## In3Ga3P2As4 (P3m1), neutral In vacancy (next to 1 As and 3 P), 48-atom cell
r²SCAN results
mean outward shift of the defect site's first shell of neighbours: -0.145 Å
largest shift of a host atom: 0.204 Å

## SbAsO₃, neutral As antisite on the Sb site in a sheet, 30 atoms/cell
r²SCAN+D3(BJ)-ATM results
remark: doubtful
ionization potential: 6.30 eV